Computed values

Q: What does r2SCAN+rVV10 give for strontium thallium sulfide (SrTl2S2) [R-3m, #166]?
A: The B0 is 29 GPa.

Task: estimate the MACE-MPA-0 (machine-learned potential) result for InSc4GeC2 [P-6m2, #187].
Answer: B0 83 GPa

Q: What does r²SCAN give for intermetallic Fe2Co3Ir7 [Cmmm, #65]?
A: The B0 is 267 GPa.

Task: estimate the PBEsol result for IrGeSe [P21].
Answer: B0 151 GPa

Task: estimate the PET-OMat-S (machine-learned potential) result for Hf2AlSi2 [Immm].
Answer: B0 138 GPa

Q: What does PBEsol give for CrMn2Co [P4/mmm] (remark: doubtful)?
A: The B0 is 195 GPa.

Q: What does MACE-MPA-0+D3(BJ) (machine-learned potential) give for lutetium scandium iridium oxide (LuSc5IrO12) [P1, #1]?
A: The B0 is 163 GPa.

Task: estimate the PET-MAD-S 1.6 (machine-learned potential) result for ordered CdS0.2Se0.8 [C2/m, #12].
Answer: B0 66 GPa

Task: estimate the PBEsol result for ordered In0.5Al0.5Se [Pmn2_1, #31].
Answer: B0 33 GPa

Q: What does HSE06 give for scandium copper selenide (ScCuSe2) [P3m1, #156]?
A: The B0 is 70 GPa.

Q: What does r²SCAN give for Sr5N2Se2 [C2/m, #12]?
A: The B0 is 48 GPa.

Q: What does PBEsol give for BaLaAu4 [P6/mmm]?
A: The B0 is 64 GPa.

Task: estimate the PBEsol result for intermetallic Fe5Ga3 [Cmmm, #65].
Answer: B0 170 GPa

Q: What does PBEsol give for hafnium indium antimonide (Hf6In5Sb) [Cmmm, #65]?
A: The B0 is 107 GPa.

Task: estimate the MACE-MPA-0 (machine-learned potential) result for intermetallic V3FePt12 [P4/mmm, #123].
Answer: B0 253 GPa

Task: estimate the HSE06 result for indium aluminum phosphide (InAl2P3) [Cc, #9].
Answer: B0 83 GPa